DFT results

rhombohedral VSiC2 (R3m) by DFT (PBEsol) -> volume 10.9 Å³/atom